{"compound": "HfNbC2", "space_group": "R-3m", "method": "r²SCAN", "density of states within about 0.2 eV of the Fermi level [states/eV per atom]": 0.307, "mean Fermi velocity [10⁵ m/s]": 6.640, "Drude plasma energy (mean over directions) [eV]": 5.820, "Drude plasma energy (in the basal plane) [eV]": 5.745, "Drude plasma energy (along c) [eV]": 5.968, "resistivity times mean free path, ρλ (mean over directions) [10⁻¹⁶ Ω m²]": 10.72}
{"compound": "CSi2Ge2", "space_group": "Cm", "method": "HSE12s", "density of states within about 0.2 eV of the Fermi level [states/eV per atom]": 0.026}
{"compound": "Ti3Pt", "space_group": "Pm-3n", "method": "WC", "density of states within about 0.2 eV of the Fermi level [states/eV per atom]": 1.272}
{"compound": "hexagonal hafnium diboride", "system": "+2% uniaxial strain along [1-100]", "method": "r²SCAN", "density of states within about 0.2 eV of the Fermi level [states/eV per atom]": 0.094, "energy relative to the unstrained cell [meV/atom]": 6.943, "uniaxial stress, positive in tension [GPa]": 11.02}
{"compound": "La2IrGaSb", "space_group": "P4/mmm", "method": "mBEEF", "density of states within about 0.2 eV of the Fermi level [states/eV per atom]": 0.468}
{"compound": "gamma-Nb4N3", "space_group": "I4/mmm", "method": "WC", "density of states within about 0.2 eV of the Fermi level [states/eV per atom]": 0.400}
{"compound": "L12 TaRh3", "system": "+6.75% shear strain between [110] and [001]", "method": "TM", "density of states within about 0.2 eV of the Fermi level [states/eV per atom]": 0.523, "mean Fermi velocity [10⁵ m/s]": 5.228, "energy relative to the unstrained cell [meV/atom]": 43.82, "shear stress [GPa]": 14.38}
{"compound": "InGaPSb", "space_group": "P3m1", "method": "LAK", "density of states within about 0.2 eV of the Fermi level [states/eV per atom]": 0.096}